Computed values

monoclinic Pd4IrSb5 (space group C2/c), (102) surface plane by r2SCAN (remark: perhaps lowered by a distortion) → surface energy γ 0.78 J m⁻²
Ca4Ti3O10 (space group Pmc21), (010) surface by r2SCAN (remark: perhaps lowered by a distortion) → surface energy γ 1.01 J m⁻²
hexagonal LaSb (space group P63/mmc), (21-30) surface plane by r2SCAN+rVV10 → surface energy γ 0.27 J m⁻²
rhombohedral WTa14PdAg16O48 (space group R-3), (01-12) surface plane by r2SCAN (remark: may be polar) → surface energy γ 1.18 J m⁻²